LaKS2 [R-3m, No. 166], vacancy on the K sublattice; HSE; transition level (+1/−1) above E_v 0.70 eV; transition level (+1/−1) below E_c 2.78 eV
Zn2P2S6 [C2/m, No. 12], S-site F, site 8j at 0.25 0.33 0.25; r2SCAN+rVV10 with HSE06 band edges; transition level (+1/−1) above E_v 1.40 eV; transition level (+1/−1) below E_c 1.78 eV